DFT results

Crystal & Case & Method & Remark & Energy change on passivation, with atoms exchanged with H2 molecules and the Fermi level at the centre of the silicon band gap (negative if energy is released) [eV] \\
\hline
Si vacancy with added 2 H near the interface of Si3N4 on Si(001) & 1.2 Å on the silicon side of interface no. 1 & HISS & one site in one model; includes a wider rearrangement of the stack; the carrier is trapped on other atoms nearby; not checked against measurements & -2.22 \\